Calculated properties

Within HSE06, tetragonal Al5P2AsN2 (#119) is found to have a calculated VBM–CBM gap of 1.83 eV.